Formula  Case  Method  Remark  ΔE_seg (reference: solute at its most stable site in bulk Cu, negative = favourable) [eV]
asymmetric coincidence boundary in fcc Cu (Σ27, 35.4°, (1 -4 1)∥(-11 -4 5)) with an C interstitial  site ranked 22 of 65 from the most stable by a learned potential, 1.23 solute atoms per nm²  DFT-r2SCAN  not checked against measurements  -0.68